Calculated properties

Task: estimate the r²SCAN result for In at the Mo(110)/TiN(111) coincidence interface with N-terminated TiN (one solute per 0.98 nm² of interface, lattice-matched at 14:13 surface cells with a 0.8° twist, mismatch strain of 0.2% and -2.7% taken up by TiN) (remark: this method missed its lab check; an idealized interface, with no sites tried inside the TiN; the fracture surfaces are metastable).
Answer: Rice-Wang change in the work of separation per solute atom (negative if embrittling) (solute on the TiN fracture surface) -2.10 eV and change in the work of separation per area (solute on the TiN fracture surface) -0.34 J/m²

Q: What does r²SCAN give for an O atom (bonded to 4 Zn; 3.04 Å from the defect) at interstitial H (charge -1; as a hydroxyl; nearest metals Zn at 2.5 Å, Zn at 2.6 Å, Zn at 2.7 Å, Zn at 2.8 Å and Zn at 2.9 Å) in amorphous In-Zn-O with In:Zn = 1:2 (remark: such values missed their lab check; a learned potential made the glass; it may ionize in a larger cell; metals trap two of the electrons, and in HSE06 such forms are almost never as stable as charge +1; includes a lasting rearrangement of the glass)?
A: The quadrupole coupling C_Q of ¹⁷O is 2.90 MHz and the field-gradient asymmetry η is 0.59.

Q: What does HSE give for a pair made of a substitutional Cl impurity at the O site and a substitutional Si impurity at the Zr site in monoclinic ZrO2 (No. 14) (charge 0, spin 1/2, on the O site with 3 Zr at a mean 2.09 Å, about C1 symmetry, nucleus: Si with 5 O at 1.72 to 1.86 Å and 1 Cl at 2.35 Å, part of the defect, 4.67 Å from the atom with the most spin) (remark: this charge is never the stable one; the isotropic part lacks core polarization)?
A: The principal ²⁹Si hyperfine value (smallest in size) is -0.07 MHz, the principal ²⁹Si hyperfine value (middle in size) is -0.09 MHz and the principal ²⁹Si hyperfine value (largest in size) is -0.30 MHz.

Task: estimate the PBEsol on HSE06 geometries result for a pair made of a Si antisite on the N site and a substitutional Ti impurity at the Si site in β-Si3N4 (charge +3, spin 1, on the N site with 3 Si at a mean 1.74 Å, about Cs symmetry, nucleus: Si with 3 N at 1.70 to 1.75 Å, 2.71 Å from the atom with the most spin, mean of 2 alike) (remark: the isotropic part lacks core polarization).
Answer: isotropic ²⁹Si hyperfine coupling a -27.2 MHz and axial ²⁹Si hyperfine coupling b (A∥ = a + 2b) -3.46 MHz

Q: What does r²SCAN on HSE06 geometries give for Ni on Ti's site in anatase TiO2 (I41/amd) (charge +2, spin 1, about C2 symmetry, nucleus: Ni with 6 O at 1.84 to 1.86 Å, part of the defect, 1.84 Å from the atom with the most spin) (remark: a lower, rearranged state exists)?
A: The net spin on the atom (in its Voronoi cell) is 0.107 electrons.

Task: estimate the HISS result for a substitutional H on an O site in amorphous indium aluminum oxide (In/Al = 2/1) (average over sites) (remark: a learned potential made the glass; not checked against measurements).
Answer: lowest single-hop barrier (charge +1, from H on metal to a hydroxyl) 1.31 eV

Task: estimate the ωB97M-V/SMD//B3LYP-D4 result for the aqueous oxidation of the Ge-Ge bond of Ge(OGeH3)2(GeH3)-GeH3 (a cluster model of germanium under its native oxide) by H2O2 (3 more waters included explicitly, 1 mol dm⁻³ etchant, oxidation proceeds stepwise) (remark: this method missed its lab check; ωB97M-V's barriers for Ge and SiGe are far above those from measured etch rates).
Answer: Gibbs energy barrier at 25 °C (largest rise from the reactants or any minimum reached first) 130.9 kJ/mol, log10 of the Eyring rate per bond in s⁻¹ (25 °C, 1 mol/L of etchant) -10.1 and log10 of the second-order Eyring rate constant per bond in L mol⁻¹ s⁻¹ (25 °C, dilute limit) -10.1

Task: estimate the GGA-PBEsol result for a 6-atom Mg cluster on bare tetragonal W2N(001), of the β-Mo2N type (lowest form found, unreacted with the surface) (remark: the same calculation in r2SCAN+rVV10 missed its lab check; a larger cell may hold a lower, longer shape; the surface is metastable, as it has a lower form).
Answer: binding energy per atom against isolated adatoms (positive if bound) 0.28 eV, energy to detach one atom as an isolated adatom 0.31 eV, energy per atom relative to the bulk metal -0.65 eV, binding energy per atom against free atoms (positive if bound) 2.37 eV, energy to split into adsorbed clusters of 4 and 2 atoms 0.42 eV and energy to split into adsorbed clusters of 3 and 3 atoms 0.54 eV

Q: What does rev-vdW-DF2 give for the band of the symmetric Mo-Cl stretch of Cl bonded to three Mo (mixed with the symmetric W-Cl stretch of Cl bonded to Mo and W; one mode per cell) at the reacting site after the step WCl5 → WCl4* + Cl* on clean Mo(110) (A_cell = 1.1 nm²) (remark: the product may have lower forms)?
A: The mean length of the stretching bonds is 2.492 Å.

Q: What does r²SCAN ΔSCF give for an In atom (neighbours O at 2.05, 2.08, 2.09, 2.13 and 2.61 Å; nearest metal Ga at 3.18 Å; 2.47 Å from the defect) at an O vacancy (charge +2; the missing O was bonded to 2 In, 1 Ga and 1 Zn; nearest metals In at 2.5 Å, Zn at 2.5 Å, In at 2.6 Å, Ga at 3.1 Å and Ga at 3.1 Å) in amorphous In-Ga-Zn-O (In:Ga:Zn = 3:2:1) (remark: not checked against measurements; a learned potential made the glass; without the cell's charged background, about 0.2 eV higher per unit of positive charge)?
A: The core-level In 3d binding-energy shift (relative to its element's mean in the defect-free film) is 0.28 eV.

Q: What does HSE give for Pr-doped m-HfO2 (P21/c), 18.8 cat% Pr, with 4.69% compensating O vacancies (zero pressure, one Hf26Pr6O61 SQS) (remark: not checked against measurements; 4f levels left out)?
A: The theoretical band gap (counting any defect levels) is 5.50 eV.

Q: What does ωB97M-V//r²SCAN+rVV10 give for the reaction Zr(dmae)2* + F* + Hdmae(g) → Zr(dmae)3* + HF(g) (dmae = 2-dimethylaminoethoxide) at a top Zr atom (originally bonded to 6 F; already out on the surface, 6.4 Å from its lattice site) on fluorinated monoclinic ZrO2(-111), with 18.0 F per nm² (in a rebuilt form of the surface, 1.33 nm² cell) (remark: not checked against measurements; crowded by its periodic images; includes a rearrangement of the surface; the surface has many rebuilt forms, and lower ones may exist; the surface is metastable, as it has a lower form)?
A: The reaction energy of the ligand's uptake is 0.08 eV.